Computed values

Calculations on O_N in tetragonal Ti4CN (I-4m2) (1 out of 5) with DFT (PBEsol) yield a substitution energy E_sub of -1.7 eV.